Calculated properties

At the HSE06-D3(BJ)//r2SCAN+rVV10 with a CCSD(T) cluster correction level, the etch step (*O)3Si(NH2) + HF(g) → (*O)3SiF + NH3(g) (HF replacing NH2) on α-cristobalite SiO₂(101) surface with 4.9 NH₂ groups per nm² (cell area 1.63 nm²) (remark: not checked against measurements; the surface is metastable, as it has a lower form) shows an initial-state adsorption energy E_ad (negative for binding) of -0.58 eV, a reaction energy ΔE_r (free reactants → free products) of -0.68 eV, a reaction energy before product desorption (relative to isolated reactants) of -1.05 eV and an energy required to desorb the volatile reaction product of 0.37 eV. According to HSE06-D3(BJ)//r2SCAN+rVV10, the reaction N-H* + SiHCl3 → N-SiHCl2* + HCl (first ligand exchange) on beta-Si₃N₄ (0001) surface, 6.0 NH₂/nm² + 6.0 NH/nm² (1.50 nm² supercell) (remark: not checked against measurements) has a pre-reaction adsorption energy, negative when bound of -0.73 eV. At the rev-vdW-DF2//r2SCAN+rVV10 level, the reaction H2O(g) → OH* + H* (dissociative adsorption) at facing atoms of two dimer rows (bare Si and bare Si) on clean Si(001)-2×1 (2.36 nm² cell) (remark: not checked against measurements) shows a reactant E_ad (negative for exothermic adsorption) of -0.81 eV. According to HSE06-D3(BJ)//r2SCAN+rVV10 with a ωB97M-V cluster correction, the etch step (*Ge)SiHCl2 + HF(g) → *GeH + SiHCl2F(g) (HF breaking the last Si-Ge back bond) on Ge(111) surface with each topmost Ge atom bonded to one H atom (cell area 1.25 nm²) (remark: not checked against measurements) has an initial-state adsorption energy E_ad (negative for binding) of -0.19 eV, a reaction energy ΔE_r (free reactants → free products) of -0.87 eV, a reaction energy before product desorption (relative to isolated reactants) of -1.16 eV and an energy required to desorb the volatile reaction product of 0.29 eV.